Formula	Symmetry	Case	Method	Result
Al4As3Sb	Pmm2	-1.6% biaxial strain parallel to (100)	PET-MAD-S 1.6 (machine-learned potential)	lowest zone-center optical phonon frequency (negative if imaginary) 68.47 1/cm
alpha-gallia	-	+1% biaxial strain in (0001), no Poisson relaxation	PBE	m_h* (harmonic average over directions) 1.477 m_e; total energy per atom referenced to zero strain 2.846 meV atom⁻¹; mean in-plane normal stress in the tension-positive convention 4.847 GPa
cotunnite-type CaH2	Pnma	-	PBE0@PBE	calculated minimum direct band gap 5.722 eV
CSi2O6	C2	-	HSE06	calculated minimum direct band gap 8.239 eV